Calculated properties

Q: What does r2SCAN give for MoZnMg2N4(112) (I-42m, No. 121) (terminated by N over Mg2ZnMo and, on the other side, terminated by 3 N over Mg2ZnMo)?
A: The surface energy γ̄ (mean of top and bottom surfaces) is 1.59 J/m², the filled surface-state level above Ev is 0.52 eV and the average of the principal surface stresses (mean of both faces, tension positive) is -1.5 N/m.